formula; space group; case; theory; remark; result
rock-salt MgO; -; Cr dopant on a Mg site (Cr_Mg), charge +1, spin 3/2, about Oh symmetry, nucleus: O with 1 Cr at 2.02 Å and 5 Mg at 2.12 to 2.21 Å, 2.02 Å from the atom with the most spin, mean of 6 alike; r2SCAN on HSE06 geometries; -; "quadrupole coupling eQVzz/h of ¹⁷O -2.27 MHz; net spin on the atom (in its Voronoi cell) 0.030 electrons"
F-43m ZnSe containing 6.9×10²⁰ cm⁻³ of Sb_Se defects (3.12% of Se sites); -; periodic array of neutral dopants, at the undoped r2SCAN lattice, site symmetry -43m, no spin-orbit coupling; LAK on r2SCAN geometries; "not checked against measurements; another form is close in energy, and other methods may prefer it; its carriers are neither clearly free nor bound"; "shift of the conduction band edge on doping (aligned at the host's cores) 0.088 eV; spectral weight kept by the conduction band edge 97 %; share of the conduction band edge on Sb 1.2 %; spin splitting of the conduction band edge (minority minus majority) 0.008 eV"
alpha-cristobalite SiO2 (101) surface carrying 4.9 × 10¹⁴ single silanols/cm²; -; "band of the bend of OH bonded to Si (the higher in wavenumber of 2 such; one mode per cell) at the reacting site after the step O-H* + HfCp2Cl2 → O-Hf(C5H5)2Cl* + HCl, 1.6 nm² cell"; DFT-PBEsol; "such values missed their lab check in r2SCAN+rVV10; the product may have lower forms"; harmonic wavenumber 1008 cm-1
MoC; P-6m2; Pd migration by the vacancy mechanism, on C's site, paired with a vacancy of C; optB86b-vdW on r2SCAN geometries; "not checked against measurements; the host rearranges differently round the pair and the lone vacancy"; solute-vacancy binding energy (positive if they attract) 0.74 eV